MnIr8 (I4/mmm, #139) was studied in r²SCAN, where its calculated electronic band gap equals 0.00 eV.